Formula, System, Method, Remark, "Transition-state energy (relative to the separated reactants, after a proton's move) [eV]"
a-HfO2 with a surface OH coverage of 6.7 per nm², "reaction MoOCl4 → MoOCl3* + Cl*, in-plane cell area 1.19 nm²", HSE06-D3(BJ)//r2SCAN+rVV10, "r2SCAN+rVV10 missed its lab check on barriers; a lower path may exist; a proton moves first, over the path's highest saddle; one patch of a glass that a learned potential made; other bonds change too", -2.03